Simulation summary

Task: estimate the r2SCAN+rVV10//rev-vdW-DF2 result for the reaction SiClI* → SiI* + Cl* on Si/Ti-terminated Ti5Si3(0001) (remark: not checked against measurements; run without spin, with rev-vdW-DF2's change with spin added; the program warned about an electronic state).
Answer: reaction energy (each species adsorbed separately) -1.00 eV

Q: What does DFT-HSE06 give for Bi on Si's site next to C on Si's site in diamond cubic Si (Fd-3m) (in its lowest form at each charge)?
A: The relaxation volume (charge 0) is -6.6 Å³, the slope of the formation energy with tensile biaxial strain in the (001) plane (charge 0) is 51 meV/%, the slope of the formation energy with tensile strain under uniaxial stress along [110] (charge 0, minimum over orientations) is -18 meV/% and the slope of the formation energy with tensile strain under uniaxial stress along [110] (charge 0, maximum over orientations) is 65 meV/%.

Q: What does rev-vdW-DF2 give for the band of the C-H stretch of CH3 bonded to N (the higher in wavenumber of 2 such; 2 modes per cell) at the reacting site after the step SiMe3(NMe2) → SiMe3* + NMe2* on bare InAs(110) (1.6 nm² cell) (remark: the product may have lower forms)?
A: The harmonic wavenumber (intensity-weighted mean) is 2851 cm-1.

Task: estimate the r2SCAN+rVV10 result for a bilayer of ZrSSe (S-Zr-Se from the bottom) in AbC BaC stacking (bottom-up stacking notation, uppercase anions) (remark: not checked against measurements).
Answer: energy relative to AbC AcB stacking -2.36 meV per unit cell, electrostatic potential step (vacuum above minus below) -166.4 mV and electron transfer from the lower layer to the upper 0.91 ×10¹² cm⁻²

Q: What does rev-vdW-DF2 give for an ordered monolayer of the alkyne C14H26 (R-C≡CH → RCC* + ½ H2, R = dodecyl) on bare Rh(111) substrate (molecules packed at 4.6 per nm², 2 to a cell) (remark: this kind of calculation missed its lab check; such tilts were far too large)?
A: The mean tilt of the tails from the surface normal is 36.5 degrees.

Q: What does DFT (LDA) give for an SnS-type monolayer of Ge2SSe (Ge and S above, Ge and Se below) (in a form that is relaxed from a start with the two planes slid opposite ways, and the metals close together between the chalcogens, on the polar form's lattice) (remark: not checked against measurements)?
A: The energy relative to the polar form is 103.69 meV per 4-atom cell.

Q: What does harmonic transition-state theory on rev-vdW-DF2 give for Co(CH2CHCH2)(CO)* → Co(CH2CHCH2)* + CO* on Co/Si-terminated CoSi2(110) (remark: this method missed its lab check on barriers)?
A: The log10 of the forward rate constant in s⁻¹ (200 °C) is 11.5, the log10 of the forward rate constant in s⁻¹ (300 °C) is 11.7, the log10 of the forward rate constant in s⁻¹ (400 °C) is 11.9 and the log10 of the backward rate constant in s⁻¹ (300 °C, per site at unit coverages) is 2.2.

Task: estimate the DFT-HSE06 result for Ni on La's site in hexagonal La2O3 (P-3m1) (charge 0, spin 3/2, about C3v symmetry, nucleus: O with 1 Ni at 1.94 Å and 3 La at 2.35 Å, 1.94 Å from the atom with the most spin).
Answer: principal ¹⁷O hyperfine value (smallest in size) -9.13 MHz, principal ¹⁷O hyperfine value (middle in size) -9.13 MHz, principal ¹⁷O hyperfine value (largest in size) -34.0 MHz and core-polarization part of the isotropic ¹⁷O hyperfine coupling 7.65 MHz

Task: estimate the B3LYP-D4/C-PCM result for the aqueous oxidation of the Si-Si bond of SiF3-SiH2PH2 (a cluster model of phosphorus-doped silicon) by peracetic acid (3 extra explicit H2O, [etchant] = 1 M, multistep oxidation pathway) (remark: this method missed its lab check).
Answer: Gibbs energy rise at 25 °C (between the two points that set ωB97M-V's barrier) 30.0 kJ/mol

Q: What does ωB97M-V/SMD//B3LYP-D4 give for the second transition state in the aqueous oxidation of the Si-Si bond of SiF3-Si(SiH3)2GeH3 (a cluster model of SiGe) by HO2⁻ (3 further explicit waters, etchant at 1 mol/L, multistep oxidation; at this point: Si-O forms, Si-Si breaks, O-O breaks and H transfer)?
A: The Si-Si Wiberg bond order (bond to the leaving group) is 0.56, the intrinsic atomic orbital charge on the central Si is 1.83 e and the intrinsic atomic orbital charge on the leaving Si is -0.18 e.

Task: estimate the LAK on r2SCAN geometries result for an O atom (bonded to 1 Ga and 2 Zn at 1.84 to 1.96 Å) in amorphous In-Ga-Zn-O (In:Ga:Zn = 2:1:3) (quenched sample no. 7, free of defects) (remark: such values missed their lab check; a learned potential made the glass).
Answer: quadrupole coupling C_Q of ¹⁷O 4.20 MHz

Q: What does DFT-r2SCAN give for a single Nb atom inserted into an amorphous SiCN:H network with 39 at.% H (charge +1 e, most stable site in each amorphous cell, cell-averaged) (remark: the glass is a bond-switching model)?
A: The Bader charge of Nb is 1.70 e and the net spin moment is 1.5 μB.